When Mg2GeSiO6 (Cc, No. 9) (+2.4% axial strain in the [010] direction) is calculated with PBE, the volume per atom is 11.9 Å^3/atom.
We ran PBE on ordered In0.75Ga0.25As (Cm, No. 8) and found that its volume per atom is 28.1 Å^3/atom.
We ran r²SCAN on CoNi4Si10 (I4/m) and found that its volume per atom is 12.8 Å^3/atom.
We ran LDA on Y2ScInN4 (C2/m, No. 12) and found that its volume per atom is 12.8 Å^3/atom.
We ran SevenNet-l3i5 (machine-learned potential) on Al2NP (P3m1, No. 156) ((0001) in-plane biaxial strain of +0.5%) and found that its volume per atom is 14.8 Å^3/atom.
We ran LAK on ordered Hf0.5Ti0.5N (P4/mmm, No. 123) ((001) in-plane biaxial strain of -1.5%) and found that its volume per atom is 10.6 Å^3/atom.
We ran rev-vdW-DF2 on ordered Ge0.5Sn0.5O (Pma2, No. 28) and found that its volume per atom is 16.7 Å^3/atom.
When Sr2BiNbO6 (Pmm2, No. 25) is calculated with PBEsol, the volume per atom is 16.7 Å^3/atom.